DFT results

Crystal; Symmetry; Functional; V/N [Å³/atom]
double perovskite Sr2AlTaO6; Fm-3m; r²SCAN; 11.8